RbCdBr₃ (rubidium cadmium bromide) [I4/mcm, tetragonal]
functional: DFT-HSE06
calculated smallest direct band-gap energy Eg,dir: 2.51 eV

LiBiSe₂ [R3̄m, rhombohedral]
functional: r2SCAN+rVV10
D_calc: 6.51 g cm⁻³
ΔE vs. competing phases: -21 meV/atom
cohesive energy: 3.22 eV atom⁻¹

Ca₂Ir₉B₆ [P6/mmm, hexagonal]
functional: DFT-r2SCAN
net magnetization: 0.00 μB/atom

3R-cuprous ferrite
functional: PBE+U
calculated energy band gap: 0.91 eV
experimental value: band gap 1.5 eV (delafossite)

La₂Pt₆Au [R3̄m, rhombohedral]
functional: DFT-r2SCAN
net magnetization: 0.00 μB/atom

ZrVW8 [R-3m]
functional: DFT-PBE
formation enthalpy: -0.01 eV atom⁻¹

HfZrO₂S₂ [P2₁, monoclinic]
functional: DFT-HSE06
calculated energy band gap: 3.62 eV

CdClF [P2₁3, cubic]
functional: diffusion Monte Carlo on cohesion (with LDA's fixed nodes)
DMC cohesive energy: 2.91 eV atom⁻¹

ordered ZrI₀.₅Br₁.₅ [P6̄m2, hexagonal]
functional: r2SCAN+rVV10
average volume per atom: 26.4 Å³/atom

BaMgSi [P2₁3, cubic]
functional: DFT-HSE06
calculated energy band gap: 0.96 eV

KAgZnF₆ [R3̄m, rhombohedral]
functional: DFT-r2SCAN
net magnetization: 0.00 μB/atom

K₂FeN₂ [I4/mmm, tetragonal]
functional: DFT-r2SCAN
largest local moment: 1.49 Bohr magnetons
net magnetization: 0.00 T
FM stabilisation energy against the most favourable competing order: -195 meV per magnetic atom

CaMg₄GeAs₂ [P3̄m1, trigonal]
functional: DFT-HSE06
calculated energy band gap: 1.14 eV

ScZnSi [Pnma, orthorhombic]
functional: DFT-r2SCAN
formation enthalpy: -0.59 eV atom⁻¹

EuV₂Os₄Si₂ [I4/mmm, tetragonal]
functional: DFT-r2SCAN
shear modulus of elasticity: 114 GPa
elastic modulus: 285 GPa

Ti3FeB5 [P-3m1]
functional: DFT-r2SCAN
remark: the magnetic order is undecided
largest local moment: 2.88 Bohr magnetons
net magnetization: 0.00 T
absolute value of the spin polarization at EF: 0.0 %
FM stabilisation energy against the most favourable competing order: -1 meV per magnetic atom